Calculated properties

Crystal	Space group	Case	Functional	Remark	Result
cubic tin indium oxide Sn3InO	Pm-3m	+1% isotropic strain within the (001) plane	DFT-LDA	-	wavenumber of the lowest-lying optical phonon at the Brillouin zone centre (negative if imaginary) -179.4 cm-1
rhombohedral ordered Cd0.2Zn0.8S	R3m	-	r2SCAN meta-GGA	-	wavenumber of the lowest-lying optical phonon at the Brillouin zone centre (negative if imaginary) 37.79 cm-1
tetragonal intermetallic InMnSn	P4/nmm	-	PET-OMat-S (machine-learned potential)	-	wavenumber of the lowest-lying optical phonon at the Brillouin zone centre (negative if imaginary) 58.79 cm-1
trigonal intermetallic RhNiCu	P3m1	-	DFT (PBEsol)	-	wavenumber of the lowest-lying optical phonon at the Brillouin zone centre (negative if imaginary) 111.5 cm-1
CsCl-type KH	Pm-3m	-1.2% biaxial strain in the (001) plane	PBE0	-	wavenumber of the lowest-lying optical phonon at the Brillouin zone centre (negative if imaginary) 418.4 cm-1
tetragonal AgLiHgSiTe4	I-4	-	DFT (PBEsol)	-	wavenumber of the lowest-lying optical phonon at the Brillouin zone centre (negative if imaginary) 25.98 cm-1
HfSn2S4Se2	P-3m1	-	BEEF-vdW	-	wavenumber of the lowest-lying optical phonon at the Brillouin zone centre (negative if imaginary) 14.34 cm-1
AgSn2	R-3m	-	MACE-MPA-0 (machine-learned potential)	doubtful: it relaxed to a cell whose proportions differ from the given one's by over 8%	wavenumber of the lowest-lying optical phonon at the Brillouin zone centre (negative if imaginary) 77.33 cm-1
rhombohedral chromium fluoride CrF6	R-3	external pressure of 2 GPa	DFT-LDA	-	wavenumber of the lowest-lying optical phonon at the Brillouin zone centre (negative if imaginary) 123.8 cm-1
tetragonal Cs2HgGeSe4	I-42m	uniaxially strained by -1.2% along [110]	DFT (PBEsol)	-	wavenumber of the lowest-lying optical phonon at the Brillouin zone centre (negative if imaginary) 34.51 cm-1; orientationally averaged electronic relative permittivity εr,∞ 5.941; isotropically averaged refractive index n(λ → ∞) 2.438
orthorhombic intermetallic Sc3Zr2TiCo6	Cmmm	+2.4% biaxial strain parallel to (001), zero out-of-plane strain	r2SCAN meta-GGA	doubtful	wavenumber of the lowest-lying optical phonon at the Brillouin zone centre (negative if imaginary) 108.6 cm-1
hexagonal YTlSSe	P-6m2	uniaxially strained by -3.6% along [0001]	DFT-LDA	-	wavenumber of the lowest-lying optical phonon at the Brillouin zone centre (negative if imaginary) 42.14 cm-1